First-principles data

compound & system & theory & remark & new silicon–fluorine bond length in the product [Å] \\
\hline
Si(111), with one F on each top Si atom & etch step (*Si)3Si• + CHF3(g) → (*Si)3SiF + CHF2(g) (the dangling bond taking F from CHF3), 1.15 nm² cell & r²SCAN+rVV10 & - & 1.60 \\
amorphous SiO2 with an OH coverage of 4.1 nm⁻² & etch step (*O)3Si(OH) + HF(g) + H2O(g) → (*O)3SiF + H2O(g) + H2O(g) (HF replacing OH, with H2O as the proton's relay), at a site where one Si atom starts bonded to O at 1.59, O at 1.61, O at 1.64, O at 1.65 Å, 1.45 nm² cell & r²SCAN+rVV10 & one patch of a glass that a learned potential made; one site of one small amorphous model; the surface is metastable, as it has a lower form & 1.58 \\